Calculations on V_Ge near the SiO2/Si0.75Ge0.25(110) interface with Si0.75Ge0.25 coherently strained to Si (4.6 Å from the interface 2 plane, in Si0.75Ge0.25, coordinated to 4 Si) with HSE06 (remark: one site in one model; one charge is only metastable; a nearby site is lower; a lower state of another sort isn't counted; includes a wider rearrangement of the stack; the carrier is trapped on other atoms nearby; its rebonding leaves an atom further out short of a bond; this method missed its lab check; includes rebonding) yield a vertical trap level above E_V of Si0.75Ge0.25, charge state -2 → -1 of 0.56 eV and a ΔQ (-1/-2) of 21.2 amu^½ Å.